Simulation summary

| Formula | Symmetry | Method | Result |
|---|---|---|---|
| Ba2TmAg5S6 | C2/m | r²SCAN | nearest neighbours (Ag–S) 2.39 Å; nearest neighbours (Tm–S) 2.74 Å; nearest neighbours (Ba–S) 3.16 Å |
| La3Cu4Ga2 | C2/m | r²SCAN | nearest neighbours (Cu–Ga) 2.47 Å; nearest neighbours (La–Cu) 2.96 Å |
| LiNiP | Pnma | r²SCAN | nearest neighbours (Ni–P) 2.23 Å; nearest neighbours (Li–P) 2.58 Å |
| Cs4Sb2Se5 | Cm | r2SCAN+rVV10 | nearest neighbours (Sb–Se) 2.53 Å; nearest neighbours (Cs–Se) 3.52 Å |
| Sm3InN | Pm-3m | r²SCAN | nearest neighbours (Sm–N) 2.47 Å; nearest neighbours (Sm–In) 3.49 Å |
| Ni2AuSe3 | P-3m1 | r²SCAN | nearest neighbours (Ni–Se) 2.31 Å; nearest neighbours (Ni–Au) 2.65 Å |
| Cr3Rh4Ge | I4/mmm | r²SCAN | nearest neighbours (Cr–Rh) 2.61 Å; nearest neighbours (Rh–Ge) 2.61 Å |
| LiBaHg2F8 | P-1 | r²SCAN | nearest neighbours (Li–F) 1.83 Å; nearest neighbours (Hg–F) 2.10 Å; nearest neighbours (Ba–F) 2.58 Å |